First-principles data

amorphous SiO2 with 4.1 OH per nm², reaction O-[C3H9Si]* + Hf(MeCp)2Me(OMe) → O-Hf(MeCp)2(OMe)* + [C3H9Si]Me (Hf(MeCp)2Me(OMe) = methoxo(methyl)bis(methylcyclopentadienyl)hafnium) at a full inhibitor layer of (dimethylamino)trimethylsilane (bound by SiMe3(NMe2) + H* → SiC3H9* + C2H7N; 2.8 per nm²), 1.45 nm² cell, gas at 10 Pa
functional: transition-state theory on optB88-vdW//r²SCAN+rVV10
remark: not checked against measurements; from a constrained structure, not a true saddle; one patch of a glass that a learned potential made; the final products' energy is unknown; the slab has a lower form; with estimated vibrations
lg(r_net / s⁻¹) per site, competing pathways excluded, T = 150 °C: -38.2
lg(r_net / s⁻¹) per site, competing pathways excluded, T = 250 °C: -31.6
lg(r_net / s⁻¹) per site, competing pathways excluded, T = 350 °C: -27.2

a-Si3N4 surface bearing 4.3 NH2 groups and 4.3 NH groups per nm², reaction [C5H9O2]* + Ru(EtCp)2 → EtCp* + [C5H9O2]Ru(EtCp) (Ru(EtCp)2 = bis(ethylcyclopentadienyl)ruthenium) at a full inhibitor layer of pivalic acid (bound by tBuCOOH + NH2* → C5H9O2* + NH3; 3.4 per nm²), less one molecule per cell,, 1.16 nm² slab cell, gas phase at 10 Pa
functional: transition-state theory on rev-vdW-DF2//r²SCAN+rVV10
remark: not checked against measurements; from a constrained structure, not a true saddle; its edge-sharing tetrahedra may be unusually reactive; one patch of a glass that a learned potential made; the final products' energy is unknown; the slab has a lower form; with estimated vibrations
lg(r_net / s⁻¹) per site, competing pathways excluded, T = 150 °C: -67.8
lg(r_net / s⁻¹) per site, competing pathways excluded, T = 250 °C: -55.2
lg(r_net / s⁻¹) per site, competing pathways excluded, T = 350 °C: -46.5